{"compound": "Ca₂Ni₂Si", "space_group": "Fdd2, No. 43", "method": "r²SCAN", "plasma frequency [eV]": 2.20, "rms Fermi velocity [×10⁵ m/s]": 2.97, "resistivity times mean free path [×10⁻¹⁶ Ω m²]": 33.4, "lowest plasma frequency [eV]": 1.40, "highest plasma frequency [eV]": 2.89, "resistivity times mean free path along best axis [×10⁻¹⁶ Ω m²]": 21.4}
{"compound": "Ca₃Pd₂In₂", "space_group": "Pbcm, No. 57", "method": "r²SCAN", "plasma frequency [eV]": 2.36, "rms Fermi velocity [×10⁵ m/s]": 3.60, "resistivity times mean free path [×10⁻¹⁶ Ω m²]": 35.0, "lowest plasma frequency [eV]": 1.76, "highest plasma frequency [eV]": 3.00, "resistivity times mean free path along best axis [×10⁻¹⁶ Ω m²]": 23.1}
{"compound": "Ag₂AsSe₂S", "space_group": "Cmc2₁, No. 36", "method": "r²SCAN+rVV10", "plasma frequency [eV]": 2.00, "rms Fermi velocity [×10⁵ m/s]": 3.71, "resistivity times mean free path [×10⁻¹⁶ Ω m²]": 48.6, "lowest plasma frequency [eV]": 0.97, "highest plasma frequency [eV]": 3.11, "resistivity times mean free path along best axis [×10⁻¹⁶ Ω m²]": 22.5}
{"compound": "Ruddlesden-Popper Sr₄Fe₃O₁₀", "method": "r²SCAN+U", "plasma frequency [eV]": 2.59, "rms Fermi velocity [×10⁵ m/s]": 5.29, "resistivity times mean free path [×10⁻¹⁶ Ω m²]": 45.1, "lowest plasma frequency [eV]": 0.56, "highest plasma frequency [eV]": 3.14, "resistivity times mean free path along best axis [×10⁻¹⁶ Ω m²]": 30.9}
{"compound": "Nb3WTe7Se", "space_group": "R3m", "method": "r²SCAN+rVV10", "plasma frequency [eV]": 1.53, "rms Fermi velocity [×10⁵ m/s]": 2.74, "resistivity times mean free path [×10⁻¹⁶ Ω m²]": 61.1, "lowest plasma frequency [eV]": 0.13, "highest plasma frequency [eV]": 1.87, "resistivity times mean free path along best axis [×10⁻¹⁶ Ω m²]": 40.9}
{"compound": "AlCr₂Te₄", "space_group": "Fd3̄m, No. 227", "method": "r²SCAN+rVV10", "plasma frequency [eV]": 2.07, "rms Fermi velocity [×10⁵ m/s]": 3.69, "resistivity times mean free path [×10⁻¹⁶ Ω m²]": 46.3, "spin polarisation of current [%]": 72}
{"compound": "La₆PtAs₂S₃", "space_group": "C2/m, No. 12", "method": "r²SCAN+rVV10", "plasma frequency [eV]": 2.17, "rms Fermi velocity [×10⁵ m/s]": 2.87, "resistivity times mean free path [×10⁻¹⁶ Ω m²]": 33.6, "lowest plasma frequency [eV]": 1.61, "highest plasma frequency [eV]": 2.59, "resistivity times mean free path along best axis [×10⁻¹⁶ Ω m²]": 25.6}
{"compound": "ZrCr₃", "space_group": "R3̄m, No. 166", "method": "r²SCAN", "plasma frequency [eV]": 1.78, "rms Fermi velocity [×10⁵ m/s]": 1.90, "resistivity times mean free path [×10⁻¹⁶ Ω m²]": 32.2, "lowest plasma frequency [eV]": 1.54, "highest plasma frequency [eV]": 2.19, "resistivity times mean free path along best axis [×10⁻¹⁶ Ω m²]": 22.5}
{"compound": "RhIn4", "space_group": "P4/mmm", "method": "r²SCAN", "plasma frequency [eV]": 6.26, "rms Fermi velocity [×10⁵ m/s]": 8.19, "resistivity times mean free path [×10⁻¹⁶ Ω m²]": 11.5, "lowest plasma frequency [eV]": 6.09, "highest plasma frequency [eV]": 6.35, "resistivity times mean free path along best axis [×10⁻¹⁶ Ω m²]": 11.2}
{"compound": "CaLa3", "space_group": "P4/mmm", "method": "r²SCAN", "plasma frequency [eV]": 2.60, "rms Fermi velocity [×10⁵ m/s]": 2.97, "resistivity times mean free path [×10⁻¹⁶ Ω m²]": 23.6, "lowest plasma frequency [eV]": 2.18, "highest plasma frequency [eV]": 2.79, "resistivity times mean free path along best axis [×10⁻¹⁶ Ω m²]": 20.7}
{"compound": "ZrNi2Ge3", "space_group": "I4/mmm", "method": "r²SCAN", "plasma frequency [eV]": 3.73, "rms Fermi velocity [×10⁵ m/s]": 5.14, "resistivity times mean free path [×10⁻¹⁶ Ω m²]": 19.5, "lowest plasma frequency [eV]": 2.34, "highest plasma frequency [eV]": 4.26, "resistivity times mean free path along best axis [×10⁻¹⁶ Ω m²]": 14.9}
{"compound": "U3Ni4Si4", "space_group": "Immm", "method": "r²SCAN", "plasma frequency [eV]": 1.58, "rms Fermi velocity [×10⁵ m/s]": 1.26, "resistivity times mean free path [×10⁻¹⁶ Ω m²]": 28.4, "lowest plasma frequency [eV]": 1.15, "highest plasma frequency [eV]": 2.03, "resistivity times mean free path along best axis [×10⁻¹⁶ Ω m²]": 17.5}
{"compound": "Fe₂Al₁₃", "space_group": "P1̄, No. 2", "method": "r²SCAN", "plasma frequency [eV]": 3.29, "rms Fermi velocity [×10⁵ m/s]": 4.09, "resistivity times mean free path [×10⁻¹⁶ Ω m²]": 20.8, "lowest plasma frequency [eV]": 2.84, "highest plasma frequency [eV]": 3.69, "resistivity times mean free path along best axis [×10⁻¹⁶ Ω m²]": 17.0}
{"compound": "RbIBr₃", "space_group": "Pmmn, No. 59", "method": "r²SCAN+rVV10", "plasma frequency [eV]": 3.18, "rms Fermi velocity [×10⁵ m/s]": 12.0, "resistivity times mean free path [×10⁻¹⁶ Ω m²]": 58.0, "lowest plasma frequency [eV]": 0.04, "highest plasma frequency [eV]": 5.51, "resistivity times mean free path along best axis [×10⁻¹⁶ Ω m²]": 19.3}
{"compound": "Nb₂NiPd", "space_group": "P4/mmm, No. 123", "method": "r²SCAN", "plasma frequency [eV]": 5.76, "rms Fermi velocity [×10⁵ m/s]": 4.59, "resistivity times mean free path [×10⁻¹⁶ Ω m²]": 7.28, "lowest plasma frequency [eV]": 5.28, "highest plasma frequency [eV]": 5.99, "resistivity times mean free path along best axis [×10⁻¹⁶ Ω m²]": 6.94}
{"compound": "Y3Sc2Rh3", "space_group": "Cmcm", "method": "r²SCAN", "plasma frequency [eV]": 2.13, "rms Fermi velocity [×10⁵ m/s]": 2.43, "resistivity times mean free path [×10⁻¹⁶ Ω m²]": 29.8, "lowest plasma frequency [eV]": 1.62, "highest plasma frequency [eV]": 2.37, "resistivity times mean free path along best axis [×10⁻¹⁶ Ω m²]": 25.1}
{"compound": "Sc₃Mg₄Au₄", "space_group": "Immm, No. 71", "method": "r²SCAN", "plasma frequency [eV]": 3.81, "rms Fermi velocity [×10⁵ m/s]": 4.70, "resistivity times mean free path [×10⁻¹⁶ Ω m²]": 18.4, "lowest plasma frequency [eV]": 2.97, "highest plasma frequency [eV]": 4.83, "resistivity times mean free path along best axis [×10⁻¹⁶ Ω m²]": 11.7}
{"compound": "Th₂CP", "space_group": "R3̄m, No. 166", "method": "r²SCAN", "plasma frequency [eV]": 3.94, "rms Fermi velocity [×10⁵ m/s]": 5.65, "resistivity times mean free path [×10⁻¹⁶ Ω m²]": 18.4, "lowest plasma frequency [eV]": 3.87, "highest plasma frequency [eV]": 3.97, "resistivity times mean free path along best axis [×10⁻¹⁶ Ω m²]": 18.2}
{"compound": "Sr2Ru7B8", "space_group": "P42/m", "method": "r²SCAN", "plasma frequency [eV]": 2.01, "rms Fermi velocity [×10⁵ m/s]": 2.60, "resistivity times mean free path [×10⁻¹⁶ Ω m²]": 34.6, "lowest plasma frequency [eV]": 1.80, "highest plasma frequency [eV]": 2.39, "resistivity times mean free path along best axis [×10⁻¹⁶ Ω m²]": 26.1}
{"compound": "CuIn", "space_group": "C2/m, No. 12", "method": "r²SCAN", "plasma frequency [eV]": 6.57, "rms Fermi velocity [×10⁵ m/s]": 10.9, "resistivity times mean free path [×10⁻¹⁶ Ω m²]": 13.1, "lowest plasma frequency [eV]": 5.99, "highest plasma frequency [eV]": 7.05, "resistivity times mean free path along best axis [×10⁻¹⁶ Ω m²]": 11.9}
{"compound": "Ca₂Ag₃Sn₅", "space_group": "Cmc2₁, No. 36", "method": "r²SCAN", "plasma frequency [eV]": 3.14, "rms Fermi velocity [×10⁵ m/s]": 4.88, "resistivity times mean free path [×10⁻¹⁶ Ω m²]": 26.0, "lowest plasma frequency [eV]": 2.37, "highest plasma frequency [eV]": 3.68, "resistivity times mean free path along best axis [×10⁻¹⁶ Ω m²]": 19.9}
{"compound": "Y₂Au₃Al₅", "space_group": "Cmc2₁, No. 36", "method": "r²SCAN", "plasma frequency [eV]": 3.30, "rms Fermi velocity [×10⁵ m/s]": 5.28, "resistivity times mean free path [×10⁻¹⁶ Ω m²]": 25.4, "lowest plasma frequency [eV]": 1.41, "highest plasma frequency [eV]": 4.79, "resistivity times mean free path along best axis [×10⁻¹⁶ Ω m²]": 12.3}
{"compound": "ScNi₃P₂", "space_group": "C2/m, No. 12", "method": "r²SCAN", "plasma frequency [eV]": 2.37, "rms Fermi velocity [×10⁵ m/s]": 2.36, "resistivity times mean free path [×10⁻¹⁶ Ω m²]": 22.0, "lowest plasma frequency [eV]": 1.83, "highest plasma frequency [eV]": 2.88, "resistivity times mean free path along best axis [×10⁻¹⁶ Ω m²]": 16.6}
{"compound": "NiGa₂", "space_group": "I4/mmm, No. 139", "method": "r²SCAN", "plasma frequency [eV]": 6.65, "rms Fermi velocity [×10⁵ m/s]": 8.40, "resistivity times mean free path [×10⁻¹⁶ Ω m²]": 9.58, "lowest plasma frequency [eV]": 5.68, "highest plasma frequency [eV]": 7.08, "resistivity times mean free path along best axis [×10⁻¹⁶ Ω m²]": 8.44}